DFT results

FeAl6Ge2 in P-62m by HSE06 => atomic volume 15.8 Å³ per atom
Y2ZrIr3 intermetallic in P4/mmm, tetragonal, -2% biaxial strain parallel to (001) by PET-MAD-S 1.6 (machine-learned potential) => atomic volume 19.0 Å³ per atom
Fr3RbAg4 intermetallic in Pmmm, orthorhombic by PET-MAD-S 1.6 (machine-learned potential) => atomic volume 44.0 Å³ per atom
Ge2Si3C2 in R3m, at 3 GPa by r2SCAN => atomic volume 14.6 Å³ per atom